First-principles data

Within rVV10, C16H20S2 in P-1 (remark: doubtful: the cell isn't fully relaxed; without LO-TO splitting) is found to have a highest-frequency Γ mode without LO–TO splitting of 3126 cm-1.
Zr2CoPtCu2Sn2 in P-4m2 was studied in HSE06 (remark: without LO-TO splitting), where its highest-frequency Γ mode without LO–TO splitting equals 225 cm-1.
ScPtAg2 in P4/mmm, no. 123 was studied in PBEsol (remark: without LO-TO splitting), where its highest-frequency Γ mode without LO–TO splitting equals 211 cm-1.
TlSnBi in I4mm, no. 107 was studied in PBEsol (remark: without LO-TO splitting), where its highest-frequency Γ mode without LO–TO splitting equals 80 cm-1.
Ni5CoCu4Bi2 in Cm, no. 8 was studied in MACE-MPA-0 (machine-learned potential) (remark: without LO-TO splitting), where its highest-frequency Γ mode without LO–TO splitting equals 239 cm-1.
Within PBEsol, SrMg3SnN4 in Cm, no. 8 (remark: without LO-TO splitting) is found to have a highest-frequency Γ mode without LO–TO splitting of 698 cm-1.
Within PET-OMat-S (machine-learned potential), LaCsSe2 in R-3m, no. 166 (remark: without LO-TO splitting) is found to have a highest-frequency Γ mode without LO–TO splitting of 156 cm-1.
MoRhCu4 in F-43m, no. 216 was studied in SevenNet-l3i5 (machine-learned potential) (remark: without LO-TO splitting), where its highest-frequency Γ mode without LO–TO splitting equals 420 cm-1.
Within SevenNet-l3i5 (machine-learned potential), MgMnSn2O6 in R3, no. 146 (remark: without LO-TO splitting) is found to have a highest-frequency Γ mode without LO–TO splitting of 586 cm-1.
Within optPBE-vdW, ZrCo2 in Fd-3m (remark: without LO-TO splitting) is found to have a highest-frequency Γ mode without LO–TO splitting of 295 cm-1.
LuAuP2 in P4/nmm, no. 129 was studied in MACE-MPA-0 (machine-learned potential) (remark: without LO-TO splitting), where its highest-frequency Γ mode without LO–TO splitting equals 261 cm-1.
Ta5CoRu5Pt in Imm2, no. 44 was studied in SevenNet-l3i5 (machine-learned potential) (remark: without LO-TO splitting), where its highest-frequency Γ mode without LO–TO splitting equals 209 cm-1.